First-principles data

r²SCAN predicts that TaNa3SSe3 (R3m) (lattice parameters set to Ag3TaSSe3 values) (remark: without LO-TO splitting) has a highest Γ-point phonon frequency of 428 cm-1. LDA gives GaInS3 (Cmc21) (uniaxial strain ∥ [100]: -3%) (remark: without LO-TO splitting) a highest Γ-point phonon frequency of 392 cm-1. r2SCAN+D3(BJ)-ATM gives ordered Zn0.75Cd0.25S (P-43m) (remark: without LO-TO splitting) a highest Γ-point phonon frequency of 328 cm-1. LDA gives SnGeO3 (R-3) (remark: without LO-TO splitting) a highest Γ-point phonon frequency of 703 cm-1. PET-OMat-S (machine-learned potential) gives InRh3 (Pm-3m) (remark: without LO-TO splitting) a highest Γ-point phonon frequency of 207 cm-1. GGA-PBEsol predicts that Ga2Cd3 (P-3m1) (remark: without LO-TO splitting) has a highest Γ-point phonon frequency of 143 cm-1. GGA-PBEsol gives AlYO3 (Imma) ([100] axis strained by -3%, remaining dimensions unchanged) (remark: without LO-TO splitting) a highest Γ-point phonon frequency of 799 cm-1. vdW-DF predicts that In2AgLi (Fm-3m) (remark: without LO-TO splitting) has a highest Γ-point phonon frequency of 180 cm-1.